Simulation summary

Within PET-OMat-S (machine-learned potential), Ge3Sn8C (P3m1) (+3% biaxial strain parallel to (0001)) is found to have an E(ε) − E(0) of 13.51 meV per atom and a mean in-plane stress (negative in compression) of 2.303 GPa.